Calculated properties

Formula  Case  Theory  Remark  log10(k∞,max/s⁻¹) at 200 °C  log10(k∞,max/s⁻¹) at 300 °C  log10(k∞,max/s⁻¹) at 400 °C
gas-phase reaction Rh(MeCp)(C2H4)2 → Rh(C2H4)2 + MeCp  -  a collision-limit estimate on CCSD(T)//PBE0-D3(BJ)  not checked against measurements  -19.8  -12.8  -7.9
gas-phase reaction CF4 → CF3 + F  -  a collision-limit estimate on PBE0-D3(BJ)  not checked against measurements  -39.5  -29.4  -22.3
gas-phase reaction InMe2(NC4H8) → InMe2 + NC4H8  NC4H8: pyrrolidino  a collision-limit estimate on ωB97M(2)//PBE0-D3(BJ)  not checked against measurements  -10.1  -4.9  -1.2
the gas-phase reaction RhCp(CO)(PH3) → RhCp(PH3) + CO  -  a collision-limit estimate on CCSD(T)//PBE0-D3(BJ)  not checked against measurements; a species has a lower, rearranged form  -8.1  -3.5  -0.2
gas-phase reaction Co(nacnac)2 → Co(nacnac) + nacnac  nacnac: N,N'-dimethyl-2,4-pentanediiminato  a collision-limit estimate on ωB97M(2)//PBE0-D3(BJ)  not checked against measurements  -24.0  -16.1  -10.5
gas-phase reaction [GeEt2]2 → 2 GeEt2  -  a collision-limit estimate on PBE0-D3(BJ)  not checked against measurements  0.5  3.9  6.2
gas-phase reaction SeH(OSiMe3) → SeH + OSiMe3  -  a collision-limit estimate on CCSD(T)//PBE0-D3(BJ)  not checked against measurements  -11.8  -6.7  -3.1
gas-phase reaction Fe(C6H6)(dmbd) → Fe(C6H6) + dmbd  dmbd: 2,3-dimethylbutadiene  a collision-limit estimate on PBE0-D3(BJ)  not checked against measurements; the functionals disagree widely  -3.5  0.5  3.4